| crystal | space group | system | expt. | functional | calculated energy gap [eV] |
|---|---|---|---|---|---|
| CaHf2S4 | P2/m, No. 10 | - | - | r2SCAN meta-GGA | 0.00 |
| KNaZn2As2 | P-3m1 | - | - | HSE06 hybrid DFT | 1.21 |
| KZnP | P63/mmc, No. 194 | - | - | HSE06 hybrid DFT | 1.77 |
| La17Sc15O48 | P-1, No. 2 | - | - | HSE06 hybrid DFT | 5.62 |
| CaGa4O7 | C2/c, No. 15 | - | - | HSE06 hybrid DFT | 4.52 |
| HgBr | I4/mmm, No. 139 | - | - | HSE06 hybrid DFT | 2.89 |
| PbThI6 | R3, No. 146 | - | - | HSE06 hybrid DFT | 3.96 |
| LuAu3 | Pmmn | - | - | r2SCAN+rVV10 | 0.00 |
| MgIn2S4 | Imma | - | - | HSE06 hybrid DFT | 2.00 |
| Y2Th5O13 | R3m, No. 160 | - | - | HSE06 hybrid DFT | 3.94 |
| SrCaSi | P4/nmm, No. 129 | - | - | G0W0 with spin-orbit coupling | 1.09 |
| Ba3SnSi2O9 | C2/c, No. 15 | - | - | DD-r2SCANH with spin-orbit coupling | 6.69 |
| AgAt | Fm-3m, No. 225 | - | - | HSE06 hybrid DFT | 0.91 |
| KSn2F5 | P-1, No. 2 | - | - | HSE06 hybrid DFT | 4.11 |
| AuCl | Cmme, No. 67 | - | - | HSE06 hybrid DFT | 2.81 |
| Zn2P2Se6 | R-3, No. 148 | - | - | HSE06 hybrid DFT | 2.17 |
| Cs2GeF6 | Fm-3m, No. 225 | - | - | HSE06 hybrid DFT | 8.74 |
| LuCuSe2 | Pnma, No. 62 | - | - | HSE06 hybrid DFT | 2.20 |
| P2TeO7 | P21/c, No. 14 | - | - | r2SCAN+rVV10 | 4.54 |
| Lu3Ge2F17 | P-1, No. 2 | - | - | HSE06 hybrid DFT | 7.73 |
| RhSbAs | P21/c, No. 14 | - | band gap = 0.4 eV (ceramic, 300 to 500 K, approximate thermal gap, sintered sample, resistivity vs temperature) | evGW0 | 0.84 |
| Rb2SbCl2F3 | Cmc21, No. 36 | - | - | DD-r2SCANH with spin-orbit coupling | 7.34 |
| Lu3Al2F15 | R-3c, No. 167 | - | - | r2SCAN meta-GGA | 7.31 |
| Lu2InGa3O9 | P63cm, No. 185 | start: r²SCAN | - | GW (G0W0@r2SCAN) | 4.73 |